Simulation summary

Formula; Space group; Method; V/N [Å³ per atom]
Al7P2AsSb4; R3m; r²SCAN; 25.8